the reaction CN* → C* + N* on Al-terminated Al3Ti(110); RPBE//rev-vdW-DF2; transition-state energy relative to the adsorbed reactant 1.07 eV
Rh(100) + 13.9 O/nm² (adsorbed on the bare surface), 1.15 nm² surface cell; RPBE//r²SCAN+rVV10 (remark: a rebuilt layer, which a real surface needn't reach; r2SCAN+rVV10 missed its lab check on level shifts); φ 6.24 eV; work function change relative to the unmodified surface 1.32 eV
bare Co(0001), In atom (in CH3In; bonded to C, and to 3 Co of the surface) of reacted InMe3 (split into CH3In (on Co) and 2 × CH3 (on Co)), coverage 1.19 per nm²; r²SCAN ΔSCF on r²SCAN+rVV10 geometries (remark: its lab check passed, but had no case like this; its calibration, in a metal, may not carry over; other products may be lower); E_B(In 3d5/2) (E_F = 0, calibrated to one experimental line) 443.98 eV
B20 CoSi, platinum at the cobalt position (PtCo); DFT-PBEsol (remark: a doubtful electronic state; not checked against measurements); change in defect formation energy at -1.5% volumetric strain under hydrostatic deformation 164 meV; change in defect formation energy at +1.5% volumetric strain under hydrostatic deformation -155 meV; ΔE_f at -2% biaxial strain in the (001) plane 278 meV; ΔE_f at +2% biaxial strain in the (001) plane -240 meV; formation energy change ΔE_form (uniaxial stress ∥ [100], -1% strain) 48 meV; formation energy change ΔE_form (uniaxial stress ∥ [100], +1% strain) -45 meV